Simulation summary

crystal  space group  system  theory  remark  result
tetragonal LiAlGeS4  I-4  -  r2SCAN+rVV10  -  D_calc 2.65 g/cm3; E_compound − E_competing phases 12 meV atom⁻¹; cohesive energy (E_coh) 4.10 eV per atom
GdHfRh2  P4/mmm  -  r2SCAN, from the Fermi surface  -  average plasma frequency 4.90 eV
orthorhombic TmNiB4  Pbam  -  DFT (r2SCAN)  -  enthalpy of formation -0.6 eV per atom
Ba2Mg15Al2  C2/m  (110) surface  r2SCAN+rVV10  -  surface energy γ 0.8 J m-2
MgSn2O5  Cmcm  Sb on Sn's site  the study of a defect (r2SCAN, against HSE06's band edges, with one trapped carrier's self-interaction removed)  -  E_form (mid-gap Fermi level, growth conditions favoring the defect) -1.01 eV
(103)-oriented tetragonal Sr2NiNbO6 surface  I4/m  -  DFT (r2SCAN)  -  surface energy γ 1.1 J m-2
beta-zinc diphosphide  -  Li dopant on a Zn site (Li(Zn))  a hydrogen-like model (on r2SCAN's band mass)  a hydrogen-like estimate  EA − EV 0.06 eV; trap depth of the deepest defect level, relative to the nearest band edge 0.06 eV
tetragonal AgZnGaTe3  I-42d  -  hybrid DFT (HSE06)  -  calculated band gap 1.4 eV
(001)-oriented tetragonal Sr5Si3 surface  I4/mcm  -  DFT (r2SCAN)  -  vacuum work function 3.5 eV
cubic ZrTaTc2  Fm-3m  -  DFT (r2SCAN)  -  compression modulus 224 GPa
orthorhombic LaAlS3  Pnma  -  r2SCAN+rVV10  -  elastic shear modulus 51 GPa; elastic modulus 129 GPa
tetragonal Sc4TiN5  I4/mmm  temperature: 1600  PET-MAD, by classical dynamics  -  average coefficient of linear thermal expansion between 300 K and 1600 K from MD simulations using a universal machine-learning potential 11.6 ×10⁻⁶ K⁻¹
(100)-oriented tetragonal Fe3Co4Ga surface  P4/mmm  slab: large  BEEF-vdW, on RPBE's structures  -  BEEF-vdW adsorption energy of H2O -0.36 eV; BEEF-vdW adsorption energy of NH3 -0.69 eV; BEEF-vdW adsorption energy difference (H2O minus NH3) 0.33 eV
hexagonal CeRh6Ge4  P-6m2  -  DFT (r2SCAN)  -  compression modulus 189 GPa
tetragonal Lu3Co2Cd  P4/mmm  -  DFT (r2SCAN)  -  net magnetic moment μ 0.0 μ_B/atom
(0001)-oriented rhombohedral Li4Hf3S8 surface  R-3m  -  r2SCAN+rVV10  -  ionisation potential from a semi-local functional 4.03 eV; electron affinity (semilocal DFT) 3.06 eV